DFT results

At the GW (G0W0 from r²SCAN) level, GaAl3BAs5 (space group R3m) (on the lattice of InAl3BAs5) shows a theoretical lowest direct bandgap of 0.943 eV.

According to r2SCAN meta-GGA, K3In2Br5 (space group I4/mmm) has a theoretical lowest direct bandgap of 2.067 eV.